DFT results

tetragonal SnGeO$_{4}$ [I4$_{1}$md], ε$_{biax}$ = +3% in the (001) plane, all other strains zero by revPBE+D3 => strain-induced change in total energy 18.85 meV per atom, average in-plane stress (tensile positive) 7.966 GPa
tetragonal ZrO$_{2}$ [P4$_{2}$/nmc], +3% [001] uniaxial strain, lateral dimensions fixed by rigid-ion Morse (force field) (remark: doubtful: this method may have relaxed the cell to another structure than the given one) => strain-induced change in total energy 19.77 meV per atom, tension-positive uniaxial stress 18.72 GPa
orthorhombic Ru$_{5}$Rh [Pmm2], +4.5% [100] uniaxial strain, lateral dimensions fixed by PET-OMAD-S (machine-learned potential) => strain-induced change in total energy 41.98 meV per atom, tension-positive uniaxial stress 20.95 GPa
monoclinic HfTi$_{2}$SiO$_{8}$ [Pm], -1.5% uniaxial deformation along [010] by MACE-MPA-0+D3(BJ) (machine-learned potential) => strain-induced change in total energy 2.401 meV per atom, tension-positive uniaxial stress -5.031 GPa
FeCo2Pt [Pmm2], +2.4% uniaxial strain along [010], other dimensions held by EAM (force field) => strain-induced change in total energy 6.967 meV per atom, tension-positive uniaxial stress 7.569 GPa
monoclinic GeSi$_{2}$ [C2/m], +2.4% uniaxial deformation along [100] by optB86b-vdW => strain-induced change in total energy 5.819 meV per atom, tension-positive uniaxial stress 3.651 GPa
monoclinic InGa$_{2}$As$_{3}$ [Cm], under +1.5% shear between [100] and [010] by PET-OMAD-S (machine-learned potential) => strain-induced change in total energy 0.477 meV per atom, shear stress component 0.410 GPa
tetragonal LaYAl$_{2}$O$_{6}$ [I$\bar{4}$2m], (001)-plane biaxial strain: -1.5% by r²SCAN => strain-induced change in total energy 5.883 meV per atom, average in-plane stress (tensile positive) -5.878 GPa
trigonal Ba$_{2}$CrMnO$_{6}$ [P$\bar{3}$m1], ε$_{biax}$ = +2% in the (0001) plane, all other strains zero by PET-OMat-S (machine-learned potential) => strain-induced change in total energy 6.576 meV per atom, average in-plane stress (tensile positive) 3.507 GPa
Ba4PdO6 [R-3c], +2.4% biaxial strain in the (10-10) plane by MACE-MPA-0 (machine-learned potential) => strain-induced change in total energy 7.498 meV per atom, average in-plane stress (tensile positive) 2.595 GPa
ZnSnBi2 [R3m], +3% shear strain between [11-20] and [0001] by PET-MAD-S 1.6 (machine-learned potential) => strain-induced change in total energy 1.232 meV per atom, shear stress component 0.392 GPa
rocksalt LaN, under +1.5% shear between [110] and [001] by GGA-PBEsol => strain-induced change in total energy 0.886 meV per atom, shear stress component 1.053 GPa
orthorhombic tridymite (SiO2) [C2221], +1.5% uniaxial strain along [100] by PET-MAD-S 1.6 (machine-learned potential) => strain-induced change in total energy 0.492 meV per atom, tension-positive uniaxial stress 0.726 GPa
trigonal Sn$_{4}$S$_{7}$Se [P3m1], (0001)-plane biaxial strain: +2.4% by LDA (remark: doubtful: it includes the strain energy of another functional's geometry) => strain-induced change in total energy 20.95 meV per atom
monoclinic Ge$_{3}$Sn$_{3}$N$_{8}$ [Pm], -2% uniaxial deformation along [001] by GGA-PBE => strain-induced change in total energy 1.982 meV per atom, tension-positive uniaxial stress -1.859 GPa
beta-BiI, +3% [100] uniaxial strain, lateral dimensions fixed by PET-OMat-S+D3(BJ) (machine-learned potential) => strain-induced change in total energy 2.118 meV per atom, tension-positive uniaxial stress 0.532 GPa
trigonal CdZnSe$_{2}$ [P3m1], +1.5% uniaxial deformation along [0001] by Stillinger-Weber (force field) => strain-induced change in total energy 1.412 meV per atom, tension-positive uniaxial stress 1.225 GPa
As, sheet, in-plane uniaxial ε = +3%, ⊥ shortest lattice translation, other dimensions kept constant by LDA => strain-induced change in total energy 2.858 meV per atom, uniaxial stress as force per unit width (positive for tension) 0.762 N/m, directionally averaged hole effective mass (harmonic mean) 0.059 m₀
TiSnS4 [Imma], +1.5% biaxial strain in the (100) plane, other dimensions held by GGA-PBE => strain-induced change in total energy 2.522 meV per atom, average in-plane stress (tensile positive) 1.321 GPa
tetragonal NbZr$_{3}$O$_{8}$ [P$\bar{4}$m2], (001)-plane biaxial strain: -1% by PET-OMAD-S (machine-learned potential) => strain-induced change in total energy 4.031 meV per atom, average in-plane stress (tensile positive) -5.963 GPa
In2AlSb3 [P3m1], +2% uniaxial strain along [11-20] by LAK => strain-induced change in total energy 2.875 meV per atom, tension-positive uniaxial stress 1.323 GPa
Co3NiSi8 [R-3m], -3% uniaxial strain along [1-100], other dimensions held by GFN1-xTB (tight binding) => strain-induced change in total energy 8.868 meV per atom, tension-positive uniaxial stress -7.174 GPa
tetragonal MnCo$_{4}$Ni$_{3}$ [P$\bar{4}$m2], ε$_{biax}$ = +3% in the (100) plane, all other strains zero by MEAM (force field) => strain-induced change in total energy 24.16 meV per atom, average in-plane stress (tensile positive) 10.76 GPa
tetragonal GeSc$_{2}$Se$_{2}$Te$_{2}$ [I$\bar{4}$m2], ε$_{biax}$ = +1.6% in the (001) plane, all other strains zero by GGA-PBE => strain-induced change in total energy 5.290 meV per atom, average in-plane stress (tensile positive) 2.108 GPa
cubic NaMnH$_{3}$ [Pm$\bar{3}$m], (111)-plane biaxial strain: -1.5% by HSE (remark: not the ground state; doubtful: it includes the strain energy of another functional's geometry) => strain-induced change in total energy 8.161 meV per atom
monoclinic La$_{4}$Y$_{2}$O$_{9}$ [C2/m], (001)-plane biaxial strain: -0.8% by PET-OMAD-S (machine-learned potential) (remark: doubtful: it relaxed to a cell whose proportions differ from the given one's by over 8%) => strain-induced change in total energy 1.336 meV per atom, average in-plane stress (tensile positive) -1.694 GPa
PbGeC2 [P-4m2], -2% uniaxial strain along [110] by PBE+D3 => strain-induced change in total energy 3.219 meV per atom, tension-positive uniaxial stress -3.372 GPa
Ga4TeSe3 [P3m1], +0.8% biaxial strain in the (0001) plane by PET-OMat-S+D3(BJ) (machine-learned potential) => strain-induced change in total energy 0.998 meV per atom, average in-plane stress (tensile positive) 0.770 GPa
alpha-GeTe, (0001)-plane biaxial strain: -0.8% by LDA => strain-induced change in total energy 1.095 meV per atom, average in-plane stress (tensile positive) -0.865 GPa
trigonal Ga$_{2}$AlSb$_{3}$ [P3m1], (10$\bar{1}$0)-plane biaxial strain: +1% by GGA-PBEsol => strain-induced change in total energy 1.951 meV per atom, average in-plane stress (tensile positive) 1.075 GPa
trigonal InGaAs$_{2}$ [P3m1], (11$\bar{2}$0)-plane biaxial strain: -1.5% by PET-MAD-S 1.6 (machine-learned potential) => strain-induced change in total energy 4.327 meV per atom, average in-plane stress (tensile positive) -1.829 GPa
Ru4GeSi3 [R3], +1.5% biaxial strain in the (0001) plane, other dimensions held by PET-OMat-S (machine-learned potential) => strain-induced change in total energy 8.237 meV per atom, average in-plane stress (tensile positive) 6.253 GPa